PBEsol on HSE06 geometries gives nitrogen at the oxygen position adjacent to yttrium at the hafnium position (N_O–Y_Hf) in m-HfO2 (charge +3, spin 1/2, on the O site with 3 Hf at a mean 2.08 Å, about C1 symmetry, nucleus: Hf with 7 O at 2.03 to 2.31 Å, 3.08 Å from the atom with the most spin) a Voronoi spin population of the atom of 0.012 electrons.

PBEsol on HSE06 geometries gives vanadium (V, which isn't a vacancy) on Si's site next to a vacancy of C in 4H-SiC [P63mc] (4H polytype, charge +1, spin 1, on the hexagonal site of C and the hexagonal site of Si, about C3v symmetry, nucleus: Si with 4 C at 1.88 to 1.89 Å, 3.28 Å from the atom with the most spin, mean of 3 alike) a Voronoi spin population of the atom of 0.005 electrons.